| Crystal | Symmetry | Method | Remark | Heat of formation [eV per atom] | expt. |
|---|---|---|---|---|---|
| PbSnS₂ | Fd-3m, #227 | MACE-MPA-0 (machine-learned potential) | - | -0.47 | - |
| ordered Si₂.₅Ge₀.₅C₂ | P3m1, #156 | GGA-PBEsol | - | -0.02 | - |
| HfSi₂N₄ | P2₁/m, #11 | MACE-MPA-0 (machine-learned potential) | - | -1.18 | - |
| Bi₆YNa | P4/mmm, #123 | PET-OMAD-S (machine-learned potential) | - | -0.32 | - |
| CdMg₂ | Fm-3m, #225 | r²SCAN | - | 0.05 | - |
| Pb2Sn2Se3S | I4/mmm | GGA-PBE | - | -0.49 | - |
| RbMg2AsSe | I-4m2 | MACE-MPA-0 (machine-learned potential) | - | -0.78 | - |
| Ni₃PdSi₄ | Pm, #6 | r²SCAN | - | -0.46 | - |
| FeS | P6₃/mmc, #194 | r²SCAN | doubtful: it includes the strain energy of another functional's geometry | -0.15 | FeS (pyrrhotite-α): formation enthalpy -100 kJ/mol (298 K) |
| Nb₂Zr₂HfN₅ | Cm, #8 | PET-MAD-S 1.6 (machine-learned potential) | - | -1.65 | - |
| BiTiSr₂O₆ | Fm-3m, #225 | r²SCAN | doubtful: it includes the strain energy of another functional's geometry | -2.63 | - |
| BiZrBaNaO₆ | P4₂/mmc, #131 | r²SCAN | - | -2.44 | - |
| GaZn₃Ni₃Sb | Amm2, #38 | LDA | - | -0.05 | - |
| Ga4Sb3Bi | Amm2 | GGA-PBE | - | -0.13 | - |
| ScTiO3 | R-3c | GGA-PBEsol | doubtful | -3.14 | - |
| ZnSnSeTe | P3m1, #156 | SevenNet-l3i5 (machine-learned potential) | - | -0.36 | - |